Simulation summary

| crystal | system | theory | remark | IP [eV] |
|---|---|---|---|---|
| BiSbSeTe2 | freestanding sheet | LAK | doubtful | 5.44 |
| MoW3S8 | freestanding sheet, uniaxial strain of -1% in the sheet plane, transverse to the shortest primitive vector | PBE | - | 5.63 |
| InSbSeTe2 | freestanding sheet, in the BiSbSeTe2 lattice | PBE | doubtful | 5.45 |
| W2S3Se | sheet, +1.5% uniaxial strain along a shortest lattice vector | LDA | doubtful | 5.61 |
| Bi2Te3 | freestanding sheet | PBE | - | 5.44 |
| GaInS2 | freestanding sheet | PBEsol | doubtful | 6.20 |
| Sn3Se5S | freestanding sheet | HSE03 | doubtful | 6.61 |
| GeSb2Se4 | sheet | HSEsol | doubtful: the step to a band edge, which was taken from another method's bands, may not hold here | 5.08 |